| Crystal | Symmetry | Method | Result |
|---|---|---|---|
| alpha-GeTe | R3m | HSE06 with spin-orbit coupling | Eg^dir − Eg (HSE06+SOC) 0.30 eV; valence-band-edge valley splitting calculated with HSE06 190 meV; Rashba contribution to the spin texture at the conduction band edge (HSE06) 79 % |
| PbAl9P9Te2S36 | P1 | HSE06 with spin-orbit coupling | Eg^dir − Eg (HSE06+SOC) 0.20 eV |
| PbPoO3 | Pna2_1 | HSE06 with spin-orbit coupling | Eg^dir − Eg (HSE06+SOC) 0.12 eV |